Calculated properties

At the r2SCAN level, the carbon interstitial in beta-trisilicon tetranitride (q = -2) shows an on-site IFC of C (softest axis) of 20.1 eV/Å², an intermediate principal on-site spring constant k_mid of carbon of 35.0 eV/Å² and an on-site force constant of C along the stiffest direction of 38.9 eV/Å².

At the PBEsol level, C on O's site in alpha-Ga2O3 (R-3c) (charge -1, 1 unpaired electron) shows an on-site IFC of C (softest axis) of 8.9 eV/Å², an intermediate principal on-site spring constant k_mid of carbon of 19.9 eV/Å² and an on-site force constant of C along the stiffest direction of 25.7 eV/Å².